DFT results

## α-Al2O3 (R-3c), Zn on Al's site next to a vacancy of O, charge 0, spin 1/2, about C1 symmetry, nucleus: Al with 5 O at 1.80 to 1.96 Å, 3.33 Å from the atom with the most spin
PBEsol on HSE06 geometries results
quadrupole coupling eQVzz/h of ²⁷Al: 4.84 MHz
net spin on the atom (in its Voronoi cell): 0.099 electrons

## wurtzite aluminum nitride (P6₃mc, No. 186), Ni substituting for Al (Ni_Al), charge 0, spin 3/2, about C3v symmetry, nucleus: Al with 4 N at 1.88 to 1.90 Å, 3.11 Å from the atom with the most spin, mean of 6 alike
PBEsol on HSE06 geometries results
quadrupole coupling eQVzz/h of ²⁷Al: 1.33 MHz
net spin on the atom (in its Voronoi cell): 0.010 electrons